Formula	System	Functional	Remark	Result
Ru(0001) (clean surface)	tetraisopropoxohafnium adsorbed on a full inhibitor layer of (dimethylamino)trimethylsilane (bound by SiMe3(NMe2) → SiC5H14N* + ½ H2; 1.9 per nm²), cell footprint 1.57 nm²	r²SCAN+rVV10	-	shortest distance from the molecule's O to an inhibitor's H 2.47 Å
bare Rh(111)	tricarbonyl(trimethylenemethane)ruthenium adsorbed on a full inhibitor layer of aniline (bound by aniline → C6H6N* + ½ H2; 3.0 per nm²), 0.99 nm² cell	r²SCAN+rVV10	r2SCAN+rVV10's magnetism here may be an artefact	shortest distance from the molecule's O to an inhibitor's H 2.46 Å; elevation of the precursor's Ru above the highest non-hydrogen atom of the undisturbed layer 0.6 Å; total Bader charge of the adsorbed molecule -0.03 e
hexagonal La2O3(0001) surface with a hydroxyl density of 10.0 OH/nm²	MoO2Cl2 adsorbed on a full inhibitor layer of butanethiol (bound by BuSH + OH* → C4H9S* + H2O; 5.8 per nm²), less one molecule per cell,, cell footprint 1.20 nm²	r²SCAN+rVV10	the slab has a lower form; the surface has many forms, and lower ones may exist	shortest distance from the molecule's O to an inhibitor's H 2.47 Å; elevation of the precursor's Mo above the highest non-hydrogen atom of the undisturbed layer 0.7 Å; total Bader charge of the adsorbed molecule -0.01 e
Cu(111) (clean surface)	bis(acetylacetonato)dicarbonylruthenium adsorbed on a full inhibitor layer of butanethiol (bound by BuSH → C4H9S* + ½ H2; 6.1 per nm²), cell footprint 1.48 nm²	r²SCAN+rVV10	-	shortest distance from the molecule's O to an inhibitor's H 2.58 Å; elevation of the precursor's Ru above the highest non-hydrogen atom of the undisturbed layer 4.2 Å; total Bader charge of the adsorbed molecule 0.00 e
Mo(110) (clean surface)	Mo(CO)6 adsorbed on a full inhibitor layer of (dimethylamino)dimethyl(octyl)silane (bound by SiMe2(nOct)(NMe2) → SiC12H28N* + ½ H2; 2.6 per nm²), cell footprint 1.54 nm²	r²SCAN+rVV10	-	shortest distance from the molecule's O to an inhibitor's H 2.51 Å; elevation of the precursor's Mo above the highest non-hydrogen atom of the undisturbed layer 0.5 Å; total Bader charge of the adsorbed molecule -0.12 e
clean TiN(100)	dicarbonyl(cyclopentadienyl)(ethyl)ruthenium adsorbed on a full inhibitor layer of aniline (bound by aniline → C6H6N* + ½ H2; 4.5 per nm²), less one molecule per cell,, cell footprint 1.78 nm²	r²SCAN+rVV10	-	shortest distance from the molecule's O to an inhibitor's H 2.14 Å; minimum O(molecule)–Ti(surface) distance 2.25 Å; elevation of the precursor's Ru above the highest non-hydrogen atom of the undisturbed layer -1.2 Å; total Bader charge of the adsorbed molecule -0.09 e
amorphous Si3N4 with 4.3×10¹⁴ cm⁻² NH2 and 4.3×10¹⁴ cm⁻² NH	Mo(CO)6 adsorbed on a full inhibitor layer of octylphosphonic acid (bound by OctPO3H2 + NH2* → PC8H18O3* + NH3; 4.3 per nm²), cell footprint 1.16 nm²	r²SCAN+rVV10	one patch of a glass that a learned potential made; the slab has a lower form	shortest distance from the molecule's O to an inhibitor's H 2.55 Å; elevation of the precursor's Mo above the highest non-hydrogen atom of the undisturbed layer 1.3 Å; total Bader charge of the adsorbed molecule -0.03 e